DFT results

Crystal & Theory & Remark & Work of separation [J/m²] \\
\hline
cubic Co₂MnSi (110)/orthorhombic CaZrO₃ (001) stack, coincidence cell 2 & r²SCAN+rVV10 & this method failed a lab check: work of separation & 1.54 \\